{"compound": "CuMg₅", "space_group": "P4/mmm", "method": "r²SCAN", "theoretical density [g/cm^3]": 2.553, "mean NN distance [Å]": 2.929, "lattice parameter a [Å]": 3.197, "unit cell dimension c [Å]": 11.78, "average distance from the Mg site to its first coordination shell [Å]": 3.083}
{"compound": "ZrSnSe₄", "system": "isolated sheet, ε_biax = -0.5% in plane", "method": "LDA (VWN)+SOC", "calculated energy band gap [eV]": 0.00}